## cubic Rh7Ru (space group Fm-3m), lattice parameters set to RuPt7 values
HSE06 results
remark: doubtful
DOS within ~0.2 eV of EF: 0.968 states/eV per atom

## VP4 (space group C2/c)
PBEsol+DMFT results
maximum long-time d-shell magnetic moment in the paramagnetic phase: 0.615 μB
largest instantaneous d-electron local moment: 1.966 μB
ratio of the quasiparticle effective mass to the band mass: 1.622

## rhombohedral NNaSe3 (space group R-3c)
PBEsol results
V/N: 25.8 A^3/atom

## monoclinic Cd2HgSe4Zn (space group Cm)
HSE06 results
calculated density: 6.079 g cm⁻³
average nearest-neighbour interatomic distance: 2.567 Å
a-axis length: 14.17 Å
cell parameter along the b axis: 4.263 Å
length of lattice vector c: 7.405 Å
β (conventional cell): 99.88 °

## rhombohedral ErRbTe2 (space group R-3m)
PBEsol+SOC results
DOS within ~0.2 eV of EF: 1.590 states/eV per atom
largest local spin magnetic moment μ_spin: 2.471 μB
maximum on-site orbital magnetic moment (absolute value): 3.888 μB

## trigonal BaLi2Te2 (space group P-3m1)
r²SCAN+D3(BJ) results
remark: doubtful
electron effective mass m*: 0.58 m0

## TaTiCN (space group Pmm2)
PET-OMat-S (machine-learned potential) results
isotropic shear modulus μ (Hill approximation): 134.1 GPa
Young's modulus (Voigt–Reuss–Hill average): 340.1 GPa
Hill-averaged Poisson ratio: 0.268
polycrystalline longitudinal sound velocity: 6.569 km s⁻¹
speed of sound (shear waves, polycrystal): 3.700 km s⁻¹
θD from elastic constants: 554.5 K

## CaPdTe (space group P-6m2)
r²SCAN results
remark: doubtful
room-temperature resistivity: 121.4 μΩ-cm

## tetragonal AlIr2YZr (space group I-4m2), uniaxial strain ε = +2.4% along [001]
r²SCAN+SOC results
remark: doubtful
strain-induced change in total energy: 4.840 meV per atom

## LaYTl2Te2S2 (space group P2/m)
r²SCAN results
remark: doubtful: the cell and its end members may not have kept one structure
mixing enthalpy with respect to P2/m LaYTl2S4 and P2/m LaYTl2Te4: 79.39 meV per atom

## GaSnSe3 (space group P-31m), +1.5% biaxial strain in the (0001) plane
r²SCAN+D3(BJ) results
strain-induced change in total energy: 5.002 meV per atom
average of the two in-plane principal stresses (tension taken as positive): 1.982 GPa

## monoclinic CdI4Nb (space group C2/m)
vdW-DF3-opt1 results
V/N: 33.1 A^3/atom